DFT results

transition-state theory on rev-vdW-DF2//r2SCAN+rVV10 run on otherwise H-saturated Si(001)(2×1) containing rebonded SB steps, reaction GeCl2(g) → GeCl2* (addition to dangling bonds; the Ge atom bridges the two sites) at the two atoms of the upper terrace's last dimer (bare Si and bare Si), A = 4.73 nm² per surface cell (remark: r2SCAN+rVV10 missed its lab check on barriers; a lower path may exist) finished: log10 of the rate constant in s⁻¹ from the adsorbed state at 400 °C = 10.1, log10 of the rate constant in s⁻¹ from the adsorbed state at 600 °C = 10.7, log10 of the rate constant in s⁻¹ from the adsorbed state at 800 °C = 11.0, log10 of the rate constant in s⁻¹ from the adsorbed state at 1000 °C = 11.2
r2SCAN on PBEsol geometries run on HfAl3 in I4/mmm, Al randomly substituted for Hf, D0_22 phase, defects on 25% of Hf sites, or 6.2 per 100 total sites finished: approx. Hf share of PDOS(EF) = 65 %, approx. Al share of PDOS(EF) = 35 %
ωB97X-D3(BJ) run on gaseous W(CO)4(NH3)⁻, doublet, anion of: amminetetracarbonyltungsten finished: zero-point energy correction = 1.904 eV
r2SCAN+rVV10 run on P42/nmc-phase Hf0.5Zr0.5O2 whose cation sites are 6.25% Al and whose O sites are 1.56% vacant, the vacancies compensating the dopant, polar-phase (111) in-plane lattice, ε∥ = +3%, this phase in its lowest-energy epitaxial orientation, single quasirandom Hf15Zr15Al2O63 supercell (remark: this method missed its lab check; the tetragonal cell is distorted, and is tetragonal only on average) finished: energy difference with respect to the film in the monoclinic phase = 12.6 meV per formula unit
transition-state theory on PBE0-D3(BJ) run on gas-phase reaction In(OiPr)3 + H2O → In(OH)(OiPr)2 + iPrOH (remark: not checked against measurements; the saddle lies below the separated products; the reactants first form a complex; the barrier from the reactants' complex may be much higher; at the collision or kT/h limit) finished: log10 of the pseudo-first-order rate coefficient (s⁻¹) at 300 °C under 100 Pa of the co-reactant = 6.9
DFT-HSE06 run on h-BN, N-site vacancy, at the measured lattice, charge 0, spin 1/2, about Cs symmetry, nucleus: N with 3 B at 1.44 to 1.45 Å, 3.12 Å from the atom with the most spin finished: ¹⁴N HFC principal value Aii (lowest in magnitude) = 2.48 MHz, intermediate-magnitude principal value of the ¹⁴N hyperfine tensor = 2.49 MHz, ¹⁴N HFC tensor principal value of greatest magnitude = 4.80 MHz, core-polarization contribution to the ¹⁴N isotropic hyperfine coupling constant = -0.61 MHz
r2SCAN+rVV10 run on AlMe2Cl adsorbed on bare InAs(110), coverage 0.64 per nm², intact finished: adsorption-induced deformation energy of the surface = 0.28 eV, adsorbate deformation energy = 0.71 eV, interaction term of the adsorption energy, with adsorbate and surface in their deformed geometries = -2.63 eV, Ec^nl contribution to E_ads = -0.34 eV
ωB97M-V/SMD//B3LYP-D4 run on intermediate in the aqueous cleavage of the Si-Si bond of Si(AsH2)(SiH3)(OH)-SiH3 (a cluster model of silicon with arsenic) by HF, 3 further explicit waters, etchant at 1 mol/L, associative path; at this point: adduct finished: WBI of the Si–Si bond to the leaving group = 0.93, partial charge on the central Si from IAO population analysis = 0.87 e, IAO charge on the leaving Si = 0.32 e, Wiberg bond index of the newly formed Si–F bond = 0.39
PBE0-D3(BJ)//ωB97X-D3(BJ) run on gaseous HfCl4(py), name: tetrachloro(pyridine)hafnium (remark: not checked against measurements) finished: vertical IP = 9.97 eV, adiabatic ionisation energy = 9.32 eV, vertical electron affinity (VEA) = 1.02 eV, electron affinity E(optimized neutral) − E(optimized anion) = 1.54 eV, E(neutral) − E(anion) at the anion's equilibrium geometry = 2.24 eV
HSE06 (partly with r2SCAN force constants) + T-matrix and Boltzmann transport run on zinc-blende GaSb in F-43m, Ge on Sb's site, charge -1, no free-carrier scattering (remark: the same calculation in r2SCAN missed its lab check on dopants that give free carriers; the defect's scattering is probably a little low) finished: 300 K lattice thermal conductivity at a defect density of 1E17 cm-3 = 40.8 W/(m·K), lattice thermal conductivity κL (300 K, 1e18 defects/cm³) = 40.7 W/(m·K), phonon thermal conductivity at 300 K and a defect density of 1 × 10¹⁹ cm⁻³ = 40.1 W/(m·K), 300 K lattice thermal conductivity at a defect density of 1E20 cm-3 = 35.3 W/(m·K), lattice thermal conductivity (LTC) with 1 × 10^21 defects/cm^3 at T = 300 K = 20.0 W/(m·K)
optB88-vdW//rev-vdW-DF2 run on reaction SiI2OH* → SiIOH* + I* on Ru/Si-terminated CsCl-type RuSi(110) (remark: not checked against measurements) finished: reaction energy with each species adsorbed separately = 0.07 eV
rev-vdW-DF2 run on conversion of cyclo[CH(SiCl3)CHCHCHCH]* to cyclo[CH(SiCl2)CHCHCHCH]* + Cl* over PtSi(011) (Si-terminated, axes chosen so that b < a < c) finished: dTS(Si-Cl), breaking bond = 2.87 angstrom, TS imaginary mode frequency with a frozen slab (absolute value) = 69 cm-1, net adsorbate charge at the transition state from Bader analysis = -1.58 e, zero-point energy correction to the forward activation energy = -0.05 eV
DD-RSH-CAM run on rutile SnO2 in P42/mnm, Gd on Sn's site finished: d_min(Gd–O), q = +1 = 2.12 angstrom, Gd off-site displacement, q = +1 = 0.47 angstrom, d_min(Gd–O), q = 0 = 2.16 angstrom, Gd off-site displacement, q = 0 = 0.23 angstrom, d_min(Gd–O), q = -1 = 2.23 angstrom, Gd off-site displacement, q = -1 = 0.00 angstrom
scalar-relativistic CCSD(T) run on P–Re pair (neutral atoms, isolated), most stable electronic state found, E = 0 for the dissociated atoms (remark: not checked against measurements; lacks spin-orbit coupling, which matters here) finished: E_int at R = 0.9 Å = 195.5 eV, E_int at R = 1 Å = 121.6 eV, E_int at R = 1.1 Å = 76.59 eV, E_int at R = 1.2 Å = 49.00 eV, E_int at R = 1.3 Å = 30.66 eV, E_int at R = 1.4 Å = 17.87 eV
transition-state theory on optB88-vdW//r2SCAN+rVV10 run on clean (0001) facet of Ru, reaction [C5H6O2]H* + Hf(MeCp)2Me(OMe) → [C5H6O2]Hf(MeCp)2(OMe)* + CH4 (Hf(MeCp)2Me(OMe) = methoxo(methyl)bis(methylcyclopentadienyl)hafnium) at a full inhibitor layer of acetylacetone (enol) (bound by Hacac → C5H7O2* + ½ H2; 2.5 per nm²), surface cell area 1.57 nm², p = 10 Pa (remark: not checked against measurements; with estimated vibrations) finished: log10 of the net rate per site in s⁻¹ at 150 °C, ignoring competing reactions = -4.0, log10 of the net rate per site in s⁻¹ at 250 °C, ignoring competing reactions = -4.1, log10 of the net rate per site in s⁻¹ at 350 °C, ignoring competing reactions = -4.1
DFT-r2SCAN run on a-In–Ga–Zn–O with cation ratio In:Ga:Zn = 1:1:2, O atom (bonded to 1 Ga and 2 Zn; 2.50 Å from the defect) at interstitial H (charge -1; as H on metal; nearest metals Zn at 1.7 Å, In at 2.0 Å, Zn at 2.5 Å, Ga at 3.1 Å and Zn at 3.1 Å) (remark: such values missed their lab check; a learned potential made the glass; usually not the lowest form at this charge) finished: nuclear quadrupole coupling constant C_Q of ¹⁷O = 5.10 MHz, quadrupole asymmetry parameter η = 0.31
r2SCAN+rVV10 run on (In, Cl)-codoped TiO2 in the α-PbO2 structure (2 In_Ti + 2 Cl_O in 8 f.u.), stress-free, lowest-energy arrangement identified (remark: this method missed its lab check; the α-PbO2-type cell is partly reconstructed; these methods wrongly put other TiO2 phases below rutile; the α-PbO2-type cell's phonons weren't tested) finished: E_rel (rutile reference) = 29.6 meV per formula unit
rev-vdW-DF2 run on CO2 on C-precovered Ir(111) (3.9 C/nm²), in-plane cell area 1.03 nm² (remark: this method missed its lab check on clean surfaces; the search may have missed a lower arrangement of the layer) finished: binding energy to the surface (negative if bound) = -0.20 eV, shift in adsorption energy vs. the clean surface (positive if weaker) = -0.03 eV
CCSD(T)//ωB97X-D3(BJ) run on the gas-phase ion-pair formation e⁻ + AsH2Ph → AsH2⁻ + Ph⁺ + e⁻ (remark: not checked against measurements) finished: 0 K thermochemical threshold energy = 10.12 eV
DFT-HSE06 run on Be and Sn co-doped wurtzite AlN (16.7% and 16.7% of cation sites, respectively), zero stress, single Al32Be8Sn8N48 SQS, monodomain state (remark: the same calculation in r2SCAN+rVV10 missed its lab check) finished: piezoelectric charge coefficient (d33) = 5.5 pm/V, piezoelectric charge coefficient (d31) = -2.3 pm/V, piezoelectric charge coefficient (d15) = -2.6 pm/V, thin-film piezoelectric coefficient d33,f along c, substrate-clamped = 4.10 pm/V
DFT-r2SCAN run on InGaZnO4:W (R3m, 11.1% substitution on the In site, [W] = 1.4×10²¹ cm⁻³), crystal with Ga and Zn in separate layers, periodic array of neutral dopants, at the undoped r2SCAN lattice, site symmetry m (remark: not checked against measurements) finished: total magnetic moment per dopant = 2.5 μB, direction-averaged linear strain of the lattice at zero stress = 0.022 %, lattice strain Δc/c₀ at zero stress = -0.114 %, strain normal to the c axis if the cell were allowed to relax = 0.091 %, doping-induced linear strain coefficient β (ε = βN) = 0.16 Å³, computed lattice-strain contribution to the doping-induced band gap change = 0.001 eV
DFT-HSE06 run on zinc-blende GaAs in F-43m, vacancy of Ga, charge -2, spin 1/2, about C3v symmetry, nucleus: Ga with 4 As at 2.44 to 2.49 Å, 5.97 Å from the atom with the most spin, mean of 3 alike (remark: sensitive to the k-mesh) finished: net unpaired spin inside the atomic Voronoi polyhedron = 0.014 electrons, Ns↑ − Ns↓ in the atom's PAW sphere = 0.002 electrons, p-orbital spin population in the atom's PAW sphere = 0.010 electrons, atomic d spin population ρd (PAW sphere) = 0.002 electrons
CCSD(T)//ωB97X-D3(BJ) run on Se⁺ production in the gas phase through e⁻ + SeF → Se⁺ + F + 2e⁻ (remark: not checked against measurements) finished: 0 K thermochemical threshold energy = 12.95 eV
RPBE run on epitaxial Pd film lattice-matched in plane to bare W-terminated WC(0001) (remark: the same calculation in r2SCAN+rVV10 missed its lab check on wetting) finished: energy released per atom on forming the first monolayer from free gas-phase atoms (positive if exothermic) = 4.00 eV